{"formula": "AlN (0001) face with adsorbed fluorine (F/top-layer Al atomic ratio = 0.75)", "case": "surface Al atom (bonded to 3 N, and to O of the adsorbate; 1.9 Å below the adsorbate-free surface's top heavy atom; one of 2 alike) beside intact adsorbed acetic acid, adsorption density 1.00 nm⁻²", "xc": "r2SCAN on r2SCAN+rVV10 geometries", "remark": "the slab has an unscreened polarization field; a bond of the surface opens", "ground-state Bader charge of Al [e]": 2.41, "Bader charge of Al with the core hole (hole charge included) [e]": 2.73, "range (max − min) of Al 2p3/2 shifts over like atoms in the initial-state approximation [eV]": 0.15}